DFT results

| Crystal | Symmetry | Case | Functional | Calculated band gap [eV] |
|---|---|---|---|---|
| Mg2AuAg intermetallic | - | (110) film, thickness ~9 Å, Cd replacing the outermost Ag atoms | rev-vdW-DF2 | 0.00 |
| NpSb | Fm-3m | - | HISS | 0.00 |
| tetragonal scandium palladium silicide Sc2PdSi2(100) | P4/mbm | 9.5 Å thick layer | r2SCAN+D3(BJ) | 0.00 |
| monoclinic Mg3PdIn intermetallic | C2/m | (100) facet, 10.2 Å thick layer | DFT (LDA) | 0.00 |
| orthorhombic Ga2Al3As3Sb2(010) | Imm2 | 8.3 Å thick layer | DFT-PBEsol | 0.61 |
| tetragonal La10Co2InSn intermetallic | I4/mmm | - | DFT-PBEsol | 0.00 |
| La2PdAgGe2 | P-6m2 | (11-20) surface, 8.8 Å film | DFT-r2SCAN | 0.00 |
| cesium lithium lead selenide CsLiPbSe2 | - | (001) film, roughly 10 angstroms thick, using the ordered phase's crystallographic axes, outermost cesium atoms replaced by rubidium | HSE12 | 2.30 |
| BaYCo4P4 | P4/mmm | (101) surface, 10.6 Å film | DFT-r2SCAN | 0.00 |
| tetragonal ordered CoGe0.2Si0.8(110) | P4/m | 13.6 Å thick layer | BEEF-vdW | 0.00 |
| Ge3SiC | Cm | (010) surface, 7.3 Å film | DFT-HSE06 | 0.72 |
| FrKCl2 | R-3m | (11-20) surface, 9.3 Å film | HSE12s+SOC | 5.25 |